First-principles data

According to DFT (PBEsol), TiMoGeSi₃ (C2) (remark: without LO-TO splitting) has a highest zone-center phonon frequency of 426 cm⁻¹.
At the DFT (PBEsol) level, InSnF₅ (Immm) (+1.5% biaxial strain in the (001) plane) (remark: without LO-TO splitting) shows a highest zone-center phonon frequency of 554 cm⁻¹.
According to r2SCAN meta-GGA, RbSbTe₂ (R-3m) (remark: without LO-TO splitting) has a highest zone-center phonon frequency of 152 cm⁻¹.
At the PET-OMAD-S (machine-learned potential) level, ordered Cd₀.₂₅Hg₀.₂₅Zn₀.₅Se (P3m1) (+4.5% shear strain between [11-20] and [1-100]) (remark: without LO-TO splitting) shows a highest zone-center phonon frequency of 223 cm⁻¹.
According to DFT (PBEsol), AuPbTeF (P4/nmm) (at 6 GPa) (remark: without LO-TO splitting) has a highest zone-center phonon frequency of 241 cm⁻¹.
At the DFT (PBEsol) level, Sn₇STe₆ (R-3m) (remark: without LO-TO splitting) shows a highest zone-center phonon frequency of 184 cm⁻¹.
According to r2SCAN meta-GGA, Mg₃N₂ (R-3c) (-0.5% uniaxial strain along [0001]) (remark: without LO-TO splitting) has a highest zone-center phonon frequency of 573 cm⁻¹.
According to DFT (PBEsol), AsTeF (P63mc) (remark: without LO-TO splitting) has a highest zone-center phonon frequency of 295 cm⁻¹.
According to DFT (PBEsol), HgZn2CdSSe3 (Cm) (-0.75% biaxial strain in the (001) plane) (remark: without LO-TO splitting) has a highest zone-center phonon frequency of 273 cm⁻¹.
At the SevenNet-l3i5 (machine-learned potential) level, MgRh₂CuB (P4/mmm) (remark: without LO-TO splitting) shows a highest zone-center phonon frequency of 670 cm⁻¹.
At the DFT (PBEsol) level, ZrPtAg₂ (Cmcm) (remark: without LO-TO splitting) shows a highest zone-center phonon frequency of 207 cm⁻¹.
According to DFT (PBEsol), Be2C3 (Pnnm) (+3.6% uniaxial strain along [010]) (remark: without LO-TO splitting) has a highest zone-center phonon frequency of 1842 cm⁻¹.
At the r2SCAN meta-GGA level, Al2B3N5 (Imm2) (remark: without LO-TO splitting) shows a highest zone-center phonon frequency of 1067 cm⁻¹.
At the MACE-MPA-0 (machine-learned potential) level, RuRh₂In (Fm-3m) (remark: without LO-TO splitting) shows a highest zone-center phonon frequency of 172 cm⁻¹.
At the r²SCAN+D3(BJ) level, TiMo₃S₆Te₂ (P3m1) (remark: without LO-TO splitting) shows a highest zone-center phonon frequency of 445 cm⁻¹.
According to r2SCAN meta-GGA, Li₄HF₃ (Pm-3m) (+2.25% shear strain between [110] and [001]) (remark: without LO-TO splitting) has a highest zone-center phonon frequency of 990 cm⁻¹.
According to HSE06 hybrid DFT, L12 PdCu₃ (Pm-3m) (at 4.5 GPa) (remark: without LO-TO splitting) has a highest zone-center phonon frequency of 244 cm⁻¹.
According to PET-OMAD-S (machine-learned potential), K₂CdBr₂Cl₂ (C2/m) (-2.25% biaxial strain in the (001) plane) (remark: without LO-TO splitting) has a highest zone-center phonon frequency of 220 cm⁻¹.
According to DFT (PBEsol), Ca₂SiF₈ (C2/m) (remark: without LO-TO splitting) has a highest zone-center phonon frequency of 810 cm⁻¹.
According to r2SCAN meta-GGA, Cs₂Na₂OIBr (I4mm) (remark: without LO-TO splitting) has a highest zone-center phonon frequency of 298 cm⁻¹.
At the r²SCAN+D3(BJ) level, Y₂N (R-3m) (remark: without LO-TO splitting) shows a highest zone-center phonon frequency of 382 cm⁻¹.
According to r2SCAN meta-GGA, Pb₂NbO₄ (I4/mmm) (remark: without LO-TO splitting) has a highest zone-center phonon frequency of 525 cm⁻¹.
According to DFT (PBEsol), PbSiS₂Se₂ (C2) (remark: without LO-TO splitting) has a highest zone-center phonon frequency of 529 cm⁻¹.
According to r2SCAN meta-GGA, CaAg₂Se₂ (P-3m1) (remark: without LO-TO splitting) has a highest zone-center phonon frequency of 190 cm⁻¹.